| compound | system | theory | remark | ¹⁷O C_Q [MHz] |
|---|---|---|---|---|
| InGaZnO4 in a low-density amorphous state at 5.53 g/cm³ | O atom (bonded to 4 In at 2.06 to 2.42 Å), defect-free quenched configuration #4 | r²SCAN with semicore states | such values missed their lab check; a learned potential made the glass | 3.43 |